Simulation summary

Formula	Case	Theory	Remark	Core-level O 1s binding energy (from the vacuum level of the adsorbate-free surface, calibrated to one measured line) [eV]	Core-level O 1s binding-energy shift (relative to the substrate's own line) [eV]
hydroxylated (-111) surface of monoclinic HfO2 with 2.3 terminal and 2.3 bridging OH groups per nm²	surface O atom (bonded to 2 Hf, and to Zr of the adsorbate; 0.7 Å below the adsorbate-free surface's top heavy atom) beside the adsorbed product of the step O-H* + O-Zr(C5H5)(NMe2)2* → (O)2Zr(C5H5)(NMe2)* + HNMe2 (earlier: ZrCp(NMe2)3 binds at O-H and loses NMe2 as HNMe2), at a coverage of 0.76/nm²	HSE06 ΔSCF on r2SCAN+rVV10 geometries	its lab check passed, but had no case like this; the product may have lower forms	534.71	-0.48
α-cristobalite SiO2(101) slab carrying 4.9 NH2 per nm² of surface	surface O atom (bonded to 2 Si, and to Hf of the adsorbate; 1.4 Å below the adsorbate-free surface's top heavy atom) beside intact adsorbed HfCl4, at a coverage of 0.61/nm²	HSE06 ΔSCF on r2SCAN+rVV10 geometries	its lab check passed, but had no case like this; one of several forms of this termination; the surface is metastable, as it has a lower form	537.07	0.77